Computed values

Formula; Space group; Case; Method; Computed band gap E_g [eV]
AlB5P6; Amm2; at 6 GPa; HSE06 hybrid DFT; 0.00
Pb2Ge2Se3Te3; Cm; -1.5% biaxial strain in the (001) plane; rVV10; 0.00